| Compound | System | Method | Remark | ⟨d(Si-O)⟩ to the surface before the kick [Å] | Mean Si-Cl bond length within the group before the kick [Å] | Σq_Bader of the group before the kick [e] | net Bader charge of the kicked silicon atom prior to recoil [e] | Average net atomic charge (Bader) per O atom bonded to it before the recoil is applied [e] |
|---|---|---|---|---|---|---|---|---|
| rearranged form of amorphous SiO2 with OH, then modified (added HCl: 4.1 per nm²) | recoil ejection of SiCl2 from the surface, kick along the outward normal to the group SiCl2 as a whole, which has 2 Si-O bonds to the surface and whose Si lies 2.29 Å below the highest atom, 1.45 nm² cell at 0 K | r²SCAN | a learned potential made the glass | 1.62 | 2.02 | 1.61 | 3.09 | -1.62 |